Simulation summary

1. InGaSb<sub>2</sub>(11-20) slab in P3m1, 4.4 Å film: HSE06 IP 5.4 eV
2. CsTl<sub>3</sub>Sn<sub>2</sub>Cl<sub>12</sub> in P-4m2: r2SCAN+rVV10 effective mass of electrons 0.46 m₀